First-principles data

Crystal; System; Functional; Remark; Result
an isolated pair of neutral Li and Ne atoms; lowest electronic state found, spin-unrestricted; scalar-relativistic r²SCAN; -; "N↑ − N↓ at 1.2 Å separation 1; N↑ − N↓ at 1.3 Å separation 1; N↑ − N↓ at 1.4 Å separation 1; N↑ − N↓ at 1.5 Å separation 1; N↑ − N↓ at 1.6 Å separation 1; N↑ − N↓ at 1.8 Å separation 1"
gas-phase reaction Al(C2H5)2I → AlH(C2H5)I + C2H4; -; transition-state theory on r²SCAN-D4//PBE0-D3(BJ) with Lindemann falloff; "the same calculation in ωB97M-V missed its lab check on main-group rates; the saddle lies below the separated products"; log10 k(T, p) in s⁻¹ for T = 300 °C, p = 100 Pa, bath gas N2 1.7